Calculated properties

r²SCAN+rVV10 run on cubic ZnGa2O4 (111)/monoclinic ScAl3N4 (010) [wurtzite (11-20)] interface finished: work of separation = 2.36 J/m², shortest distance across = 1.82 Å, interface dipole = 0.234 eV